Calculated properties

Within r2SCAN on r2SCAN+rVV10 geometries, a C atom (bonded to 3 H and C) of intact adsorbed Si(nPr)(OMe)3 on TiN(100) (clean surface) (coverage 0.56 per nm²) is found to have a Bader charge of C (ground state) of 0.04 e. Within GGA-PBEsol, grain-boundary diffusion of H in the fcc Rh Σ5 (001) twist boundary (remark: the same calculation in r2SCAN missed its lab check) is found to have a migration barrier of the interstitial H (along [310]) of 0.28 eV and a migration barrier of the interstitial H (along [-130]) of 0.28 eV. An ordered monolayer of the phosphonic acid C18H39O3P (R-PO(OH)2 → RPO3H* + H*, R = octadecyl, H* on a surface anion) on bare (101̄0)-oriented AlN surface (2.59 molecules per nm², 2 per cell) was studied in rev-vdW-DF2 (remark: protons moved, so the layer isn't quite the equation's product), where its number of gauche bonds in the tails equals 0 per cell, its mean number of bonds to the surface equals 2 per molecule and its mean bond length from the molecule's O to the surface's Al equals 1.76 Å. One impact of a neutral 25 eV Ar atom on amorphous HfO₂ with 6.7 OH per nm² (incident along the normal, on a line that passes 1.81 Å from H 0.8 Å below the top and 1.95 Å from O 1.2 Å below the top, slab at 0 K, depths below the host's highest atom, negative above it) was studied in r2SCAN molecular dynamics (remark: the total energy wasn't well conserved; one trajectory, not a mean; a learned potential made the glass), where its kinetic energy of the slab (at 37.6 fs) equals 0.64 eV, its kinetic energy of the slab (at 45.9 fs) equals 4.34 eV, its kinetic energy of the slab (at 53.4 fs) equals 5.67 eV, its kinetic energy of the slab (at 77.4 fs) equals 7.45 eV, its kinetic energy of the slab (at 113.4 fs) equals 5.46 eV and its kinetic energy of the slab (at 140.4 fs) equals 6.69 eV. Within CCSD(T) with measured sublimation enthalpies, the reaction Mo(N(CH3)2)4(g) + 4 NH3(g) → Mo(s) + 8 HCN(g) + 14 H2(g) is found to have a reaction enthalpy at 298 K of 11.46 eV. thermal ALD of Ru on Ru(0001) from Ru(hfac)2(CO)2, then chd (doses: 10 Pa for 2 s then 100 Pa for 10 s, with 5 s purges, chd: 1,3-cyclohexadiene, hfac: hexafluoroacetylacetonate) was studied in a mean-field microkinetic model on rev-vdW-DF2 (worse than guessing on published processes) (remark: this model missed its lab check; the model has no sink for the precursor's carbon, so any that stays limits growth; no growth of Ru, with solid C favoured; that may be false, as this functional puts deposition too far uphill), where its net Ru growth per cycle (100 °C) equals 0.011 atoms/nm², its net Ru growth per cycle (200 °C) equals 0.00 atoms/nm², its net Ru growth per cycle (300 °C) equals 0.00 atoms/nm² and its net Ru growth per cycle (400 °C) equals 0.00 atoms/nm². a bilayer of GaSe-type GaInTe2 (Te-Ga-In-Te from the bottom) in AbbA BaaB stacking (sites lettered from the bottom, anions in capitals) was studied in LDA (remark: not checked against measurements), where its interlayer spacing between the facing atomic planes equals 3.228 Å, its electrostatic potential step (vacuum above minus below) equals -207.4 mV, its interlayer shear mode of rigid layers equals 12.7 cm-1 and its interlayer breathing mode of rigid layers equals 23.3 cm-1. Within r2SCAN with HSE06 band edges, C_Zn in ordered ZnSe₀.₂₅S₀.₇₅ (#215) (an ordered alloy) (remark: the host's gap may be too narrow) is found to have a transition level above valence band (+2/+1) of 0.76 eV, a transition level below conduction band (+2/+1) of 2.27 eV, a transition level above valence band (-1/-2) of 2.58 eV and a transition level below conduction band (-1/-2) of 0.45 eV.